First-principles data

Calculations on trigonal Ti₆HfAl (P3̄m1) ((2+2) SL) with vdW-DF3-opt1 yield a mean density of states in a window of roughly ±0.4 eV centred on EF of 1.202 states/eV per atom.
With r²SCAN, we obtain for rhombohedral NbB₂ (R3̄m) a calculated Eg of 0.00 eV. When NbB2 (AlB2 type, P6/mmm) is measured, the band gap is 0 eV (a metal, no gap).